| formula | symmetry | case | functional | result |
|---|---|---|---|---|
| K2HoBiS4 | P2/m | - | r²SCAN+rVV10 | m*_DOS (electrons) 0.66 mₑ; effective density of states at the conduction band edge at 300 K 1.4e+19 per cm³; ΔE to next CB 0.37 eV; effective mass of holes 1.1 mₑ; density-of-states mass m_d* for holes 2.1 mₑ; N_V (300 K) 7.6e+19 per cm³ |
| orthorhombic NaTl2CuTe2 | Ibam, #72 | - | r²SCAN+rVV10 | volume per atom 29 A^3/atom |
| orthorhombic Mg7Rh2Sn2 | Immm, #71 | 119Sn Mössbauer resonance | r2SCAN | δ_IS (Sn, rel. to CaSnO3 or SnO2) 1.82 mm/s; nuclear quadrupole splitting of Sn -0.64 mm/s; V_zz(Sn) 7.48 ×10²¹ V/m²; Sn quadrupolar asymmetry parameter η_Q 0.43 |
| HfZn5 | Cmmm | - | r2SCAN | number of 5d electrons per hafnium atom in filled states 4.2; Hf 5d-band center vs. E_F (occupied states) -2.10 eV; number of 3d electrons per zinc atom in filled states 10; Zn 3d-band center vs. E_F (occupied states) -7.57 eV |
| Y10Ge3Bi3 | P-62m | - | r2SCAN | Y 4d PDOS at E_F (states/eV/Y atom) 0.95; Ge 4s PDOS at E_F (states/eV/Ge atom) 0.005; Ge 4p PDOS at E_F (states/eV/Ge atom) 0.081; Bi 6s PDOS at E_F (states/eV/Bi atom) 0.006; Bi 6p PDOS at E_F (states/eV/Bi atom) 0.068 |
| CoSO4 | I-4 | - | r²SCAN+U | absolute value of eQV_zz/h at the sulfur nucleus 0.617 MHz; highest S NQR frequency 0.308 MHz; V_zz(O) 14.0 ×10²¹ V/m²; O quadrupolar asymmetry parameter η_Q 0.20; absolute value of eQV_zz/h at the oxygen nucleus 8.66 MHz; highest O NQR frequency 2.58 MHz |
| tetragonal NiAuZn6 | P4/mmm, #123 | - | r2SCAN | D(E_F) 0.24 per eV per atom |
| monoclinic La4N2S3 | C2/m, #12 | - | r²SCAN+rVV10 | shortest La–N bond length 2.25 Å; shortest La–S bond length 2.90 Å |
| Mn2Pd8Pt | C2/m | - | r2SCAN | magnetic moment per atom 0.0 μB/atom |
| monoclinic Pd3AuB | C2/m, #12 | - | r2SCAN | real dielectric function ε_1(633 nm) -6.8; ε_2 at 633 nm 14 |
| orthorhombic CsPu2Cl11 | Ibam, #72 | - | r²SCAN+U | occupied Cl 3p band center relative to the valence band maximum -1.26 eV |
| monoclinic Pd3Pt2Zn2 | C2/m, #12 | - | r2SCAN | interband ε_2 at 3 eV 11; interband ε_2 at 5 eV 5.6 |
| orthorhombic HfRhPdAu | Pmmm, #47 | - | r2SCAN | Fermi-level DOS including spin-orbit effects 0.10 per eV per atom |
| Sc3Ni8Pd | R3m | - | r2SCAN | formation enthalpy -0.5 eV atom⁻¹ |
| tetragonal ZnGaSn2 | P4/mmm, #123 | - | r2SCAN | hyperbolic spectral bandwidth Δ(ħω) 0.00 eV; mean ε2 over 800–2500 nm (interband only, no Drude term) 62 |
| rhombohedral BaMg2AgAu4 | R-3m, #166 | - | r2SCAN | ρλ product along the least favorable axis 60.6 ×10⁻¹⁶ Ω m² |